BiRb$_{2}$SbO$_{4}$ (space group C2, monoclinic)
functional: DFT (r2SCAN)
directional harmonic mean hole mass ⟨1/m$_{h}$*⟩⁻¹: 2.240 m0
highest zone-center phonon frequency of the computed cell: 611.3 cm^-1
mixing energy relative to RbSbO$_{2}$ and RbBiO$_{2}$ in the C2/c structure: 0.104 meV atom⁻¹

LiVSe3 (space group Cm)
functional: PBEsol+U
directional harmonic mean hole mass ⟨1/m$_{h}$*⟩⁻¹: 1.265 m0

Mg4SnGeO8 (space group F-43m)
functional: MS1
directional harmonic mean hole mass ⟨1/m$_{h}$*⟩⁻¹: 0.874 m0

CaGe$_{4}$O$_{9}$ (space group C2, monoclinic)
functional: DFT (r2SCAN)
remark: doubtful
directional harmonic mean hole mass ⟨1/m$_{h}$*⟩⁻¹: 4.696 m0